Task: estimate the r2SCAN shifted to the HSE06 gap result for NaGaGe [P63/mmc].
Answer: calculated absorption onset relative to the band gap 0.28 eV, energy at which direct absorption first reaches 10 per micrometre 1.00 eV and photovoltaic efficiency limit of a 0.5 μm film from direct optical transitions 19.3 %

Task: estimate the DFT-r2SCAN result for tetragonal Ca2NiRhGe2 [P-4m2, #115].
Answer: number of 4p electrons per germanium atom in filled states 3.5 and occupied Ge 4p band centre relative to EF -2.98 eV

Q: What does DFT-r2SCAN give for tetragonal Zr4CuZn [P4/mcc, #124]?
A: The formation enthalpy is -0.2 eV atom⁻¹.

Q: What does r2SCAN+rVV10 shifted to the HSE06 gap give for tetragonal NpOAt [P4/nmm, #129]?
A: The static refractive index n(0) is 2.33, the clamped-ion dielectric permittivity ε(∞) is 5.42, the refractive index n (λ = 589 nm) is 2.46, the optical anisotropy Δn in the long-wavelength limit is 0.137, the birefringence Δn at 589 nm is 0.187 and the Abbe number (νd) is 10.

Q: What does r2SCAN+U+rVV10 give for triclinic C6H12K2MnN8O16 [P-1, #2]?
A: The shortest O–H distance is 0.97 Å, the shortest O–N distance is 1.24 Å, the shortest C–O distance is 1.27 Å, the shortest N–N bond length is 1.31 Å, the shortest C–N distance is 1.36 Å and the shortest Mn–O distance is 2.15 Å.

Q: What does r2SCAN+SOC give for LuSI [Pmmn]?
A: The SOC-induced valence-band spin splitting is 0.00 meV, the linear spin-splitting coefficient for holes is 0.00 eV Å, the conduction band spin-splitting energy is 0.00 meV and the spin-splitting strength α in the conduction band is 0.00 eV Å.

Task: estimate the DFT-r2SCAN result for orthorhombic Ca3Al2Si2 [Immm, #71].
Answer: absorption cross section per unit volume of a small sphere in water from 400 to 700 nm 12 μm²/μm³ and absorption cross section per unit volume of a small sphere in water from 700 to 1350 nm 5.0 μm²/μm³

Q: What does DFT-r2SCAN give for Zr2Mn3Ge [P63/mmc]?
A: The Zr 4d partial density of states at the Fermi level per eV per Zr atom is 0.57, the Mn 3d partial density of states at the Fermi level per eV per Mn atom is 0.45, the Ge 4s partial density of states at the Fermi level per eV per Ge atom is 0.011 and the Ge 4p partial density of states at the Fermi level per eV per Ge atom is 0.17.

Q: What does DFT-r2SCAN give for monoclinic Fr2Hg2F7 [C2/m, #12]?
A: The bare Drude plasma energy is 1.74 eV, the lowest bare plasma energy over all polarisations is 0.17 eV, the lowest plasmon energy ħω_pl is 1.86 eV, the interband transition threshold is 0.80 eV, the spectral width of the transmission window above the plasmon is 2.58 eV and the solar absorptivity of the opaque material is 79 %.

Q: What does DFT-r2SCAN give for trigonal ordered YMg0.5Zn1.5 [P-3m1, #164]?
A: The ρλ along the worst axis is 22.5 ×10⁻¹⁶ Ω m².

Experimentally, La2S3 (phase not stated) has a band gap of 2.8 eV.
Q: What does DFT-HSE06 give for monoclinic dilanthanum trisulfide [C2/m, #12]?
A: The calculated band gap Eg is 2.9 eV.

Task: estimate the r2SCAN+U result for orthorhombic ordered K0.5Na0.5W0.75Mo0.25O3 [Amm2, #38].
Answer: absolute value of eQV_zz/h at the sodium nucleus 0.241 MHz and highest-frequency Na NQR line 0.123 MHz

Q: What does r2SCAN+rVV10 give for tetragonal gadolinium oxide bromide [P4/nmm, #129]?
A: The electron density-of-states effective mass is 4.1 m_e, the effective DOS Nc (T = 300 K) is 2.1e+20 cm⁻³, the spacing of the two lowest conduction bands in the spin channel of the CBM is 0.13 eV, the hole effective mass mp* is 1.9 m_e, the mdh* is 2.1 m_e and the valence-band effective DOS at 300 K is 7.7e+19 cm⁻³.

Q: What does DFT-r2SCAN give for hexagonal Sc4InSbN2 [P-6m2, #187]?
A: The real part of the dielectric constant at a wavelength of 633 nm is -6.5 and the imaginary part of the dielectric function at 633 nm is 11.

Task: estimate the DFT-r2SCAN result for orthorhombic CoAl2 [Fddd, #70].
Answer: calculated band gap Eg 0.0 eV

Q: What does r2SCAN+U+rVV10 give for trigonal TlBiMnBr6 [P-31c, #163]?
A: The net magnetization is 0.0 Bohr magnetons per atom.

Q: What does DFT-r2SCAN give for tetragonal Ta2Pd9Zn [P4/mmm, #123] (remark: metallic, and in good metals electrons carry most of the heat)?
A: The Pugh's ratio B/G is 2.29, the longitudinal wave velocity is 5.00 km/s, the shear wave velocity is 2.63 km/s, the average speed of sound is 2.94 km/s, the TD is 355 K and the κL,min is 0.94 W/m·K.

Q: What does DFT-r2SCAN give for monoclinic Ti3V4Mo2 [C2/m, #12]?
A: The number of 3d electrons per titanium atom in filled states is 2.9, the occupied Ti 3d band centre relative to EF is -1.40 eV, the number of 3d electrons per vanadium atom in filled states is 3.9, the occupied V 3d band centre relative to EF is -1.45 eV, the number of 4d electrons per molybdenum atom in filled states is 5.5 and the occupied Mo 4d band centre relative to EF is -2.01 eV.

Q: What does r2SCAN+rVV10 give for orthorhombic Ba4Cu [Cmce, #64]?
A: The bulk modulus K is 11 GPa.

Task: estimate the r2SCAN+rVV10 result for monoclinic C6H7IO3 [P21, #4].
Answer: number of 2p electrons per carbon atom in filled states 2.6, VBM-referenced center of mass of the occupied C 2p partial DOS -5.10 eV, number of 1s electrons per hydrogen atom in filled states 0.6, VBM-referenced center of mass of the occupied H 1s partial DOS -5.51 eV, number of 2p electrons per oxygen atom in filled states 4.7 and VBM-referenced center of mass of the occupied O 2p partial DOS -3.65 eV

Task: estimate the r2SCAN+rVV10 result for Sb-121 Moessbauer spectrometry of monoclinic Y6Bi3SbSe2 [C2/m, #12].
Answer: Sb Mössbauer shift δ (w.r.t. InSb) 1.66 mm/s, quadrupole coupling eQV_zz at the Sb site 1.37 mm/s, Vzz at the Sb nucleus -3.12 ×10²¹ V/m² and antimony electric field gradient (EFG) asymmetry parameter 0.15

Q: What does DFT-r2SCAN give for trigonal Hf3N2 [P-3m1, #164]?
A: The CIE L* is 77, the CIELAB red-green coordinate a* is -5, the b* (CIELAB color) is -5 and the CIELAB chroma C* is 7.

Q: What does DFT-r2SCAN give for rhombohedral NpZr3N6 [R-3, #148]?
A: The electron mass m* in the basal (ab) plane is 1.4 m_e and the electron effective mass me* along the c direction is 0.58 m_e.

Q: What does DFT-r2SCAN give for YFe2Si2 [I4/mmm]?
A: The number of 4d electrons per yttrium atom in filled states is 2.3, the occupied Y 4d band centre relative to EF is -2.84 eV, the number of 3d electrons per iron atom in filled states is 6.8, the occupied Fe 3d band centre relative to EF is -2.76 eV, the number of 3p electrons per silicon atom in filled states is 3.2 and the occupied Si 3p band centre relative to EF is -3.46 eV.